First-principles data

When GeO$_2$-STF at T = 395 K and P = 8 bar (100% SF$_6$) is calculated with VASP (PBE-TS), the isosteric heat of adsorption is 50.1 kJ mol⁻¹ and the activation barrier for intracrystalline diffusion is 11.5 RT.